| Compound | Space group | Theory | Remark | Highest phonon wavenumber at q = 0 (without LO–TO splitting) [1/cm] |
|---|---|---|---|---|
| La4Ni6Au2SiGe7 | I-42m | DFT-PBEsol | without LO-TO splitting | 305 |